Computed values

[PBEsol] Ca₂AuGe₂ (C2/m, monoclinic), (010) surface, 6.6 Å slab: work function = 3.70 eV
[HSEsol] Ca₂Pd₆As₃ (P6̄2m, hexagonal), (101̄0) surface, 12.6 Å slab: work function = 4.01 eV
[r2SCAN+SOC] Mg₂PtPd₃ (Cmmm, orthorhombic), (010) surface, 12.1 Å slab: work function = 4.44 eV
[HSE06] BaLa₂Co (P3̄m1, trigonal), (112̄0) surface, 8.1 Å slab: work function = 2.57 eV
[PBEsol] GdPdAl, (10-10) film, t ≈ 12 Å, outermost Gd atoms replaced with Y: work function = 3.08 eV
[PBEsol] ZnAl (P4/mmm, tetragonal), (110) surface, 9.9 Å slab: work function = 4.50 eV
[HSE06] Sc₃Ir₂Co (Cmmm, orthorhombic), (010) surface, 6.7 Å slab (remark: doubtful): work function = 3.86 eV
[r2SCAN] CoCuSn6 (R-3), (10-10) surface, 7.0 Å film: work function = 4.21 eV